crystal & symmetry & system & method & remark & result \\
\hline
Mg$_{4}$Au$_{2}$Ag$_{3}$ & P$\bar{3}$m1 & neutral Vac$_{Au}$, 36-atom cell & r²SCAN & - & density of states within about 0.4 eV of the Fermi level 0.274 states/eV per atom \\
Pt$_{2}$Ni$_{3}$ & I4/mmm & - & HSE & doubtful: the cells may be in different spin or electronic states, so their differences needn't come from the stated change & density of states within about 0.4 eV of the Fermi level 0.367 states/eV per atom; spin polarisation near the Fermi level -32.83 %; largest spin moment on one atom 1.219 μB \\
InAg$_{17}$Te$_{12}$ & C2 & - & HISS & - & density of states within about 0.4 eV of the Fermi level 0.339 states/eV per atom \\
TaW2Mo & P4mm & neutral Mo-on-W antisite (14-fold site), 32-atom cell & r²SCAN & - & density of states within about 0.4 eV of the Fermi level 0.419 states/eV per atom \\
Sc$_{2}$Ni$_{3}$Ge$_{2}$ & Cm & - & r²SCAN & - & density of states within about 0.4 eV of the Fermi level 0.618 states/eV per atom \\
Ti$_{5}$Ru$_{6}$Sb & Immm & - & HSEsol & - & density of states within about 0.4 eV of the Fermi level 0.403 states/eV per atom \\
MgScTiS$_{4}$ & Imma & neutral Vac$_{Mg}$, 28-atom cell & HSE & - & density of states within about 0.4 eV of the Fermi level 0.012 states/eV per atom; net spin moment of the cell 2 μB; largest spin moment on one atom 0.464 μB \\
Hf$_{5}$Zr$_{2}$C$_{3}$N$_{4}$ & Cm & - & optPBE-vdW & - & density of states within about 0.4 eV of the Fermi level 0.246 states/eV per atom \\
TaNb$_{2}$CN$_{2}$ & P3m1 & - & SOGGA & - & density of states within about 0.4 eV of the Fermi level 0.318 states/eV per atom \\
FePtPd$_{2}$Ni$_{12}$ & Pmm2 & neutral Pt$_{Ni}$ (site 4 of 8), 32-atom cell & r2SCAN+rVV10 & - & density of states within about 0.4 eV of the Fermi level 1.119 states/eV per atom; spin polarisation near the Fermi level -73.47 %; largest spin moment on one atom 3.236 μB \\
Mo$_{4}$CoGaS$_{8}$ & F$\bar{4}$3m & - & r²SCAN & - & density of states within about 0.4 eV of the Fermi level 0.314 states/eV per atom; spin polarisation near the Fermi level -81.61 %; largest spin moment on one atom 1.185 μB \\
YPt$_{2}$Pd & P4/mmm & neutral Vac$_{Y}$, 32-atom cell & r2SCAN+SOC & - & density of states within about 0.4 eV of the Fermi level 0.787 states/eV per atom \\
PtTa2Te2Se4 & C2/m & - & r2SCAN+rVV10 & - & density of states within about 0.4 eV of the Fermi level 0.168 states/eV per atom; energy of mixing from PtTa2Se6 and PtTa2Te6 in the C2/m structure -7.829 meV/atom \\
Sc4ZnSeS2 & P2/m & - & GGA-PBEsol & - & density of states within about 0.4 eV of the Fermi level 0.528 states/eV per atom \\
tungsten diarsenide (WAs$_{2}$) & C2/m & Y$_{W}$, 1 in 12 & HSE & - & density of states within about 0.4 eV of the Fermi level 0.268 states/eV per atom \\
InSnBi & P3m1 & - & r²SCAN & - & density of states within about 0.4 eV of the Fermi level 0.531 states/eV per atom \\
Hf4ZrC2N3 & I4mm & neutral C-on-N antisite (site 3 of 3), 50-atom cell & GGA-PBEsol & - & density of states within about 0.4 eV of the Fermi level 0.245 states/eV per atom \\
IrCuAl2 & Cmme & Ga substituting for Al (14-fold site), 1 in 24 & HSE & - & density of states within about 0.4 eV of the Fermi level 0.066 states/eV per atom \\
CaLa9Y2 & P4/mmm & neutral Ca-on-La antisite (site 1 of 4), 24-atom cell & TM & - & density of states within about 0.4 eV of the Fermi level 1.533 states/eV per atom \\
LaIr$_{2}$GeP & P4/nmm & neutral Vac$_{Ir}$ (5-fold site), 30-atom cell & optPBE-vdW & - & density of states within about 0.4 eV of the Fermi level 0.561 states/eV per atom \\
Sr$_{2}$Ag$_{3}$ZnAl$_{4}$ & P$\bar{4}$m2 & Pb$_{Al}$ (site 1 of 3), 25% Pb & optB88-vdW & - & density of states within about 0.4 eV of the Fermi level 0.479 states/eV per atom \\
BaPt$_{4}$Al$_{6}$ & P$\bar{6}$m2 & neutral Al$_{i}$, 33-atom cell & GGA-PBEsol & - & density of states within about 0.4 eV of the Fermi level 0.338 states/eV per atom \\
Sc$_{2}$BiTe & R3m & neutral Bi$_{Sc}$ (site 2 of 2), 28-atom cell & r²SCAN & - & density of states within about 0.4 eV of the Fermi level 0.585 states/eV per atom \\
full-Heusler Co$_2$FeSi & - & Na incorporated on the Co sublattice, 1 in 16 & HSE & - & density of states within about 0.4 eV of the Fermi level 0.138 states/eV per atom; spin polarisation near the Fermi level 69.02 %; net spin moment of the cell 46 μB; largest spin moment on one atom 3.326 μB \\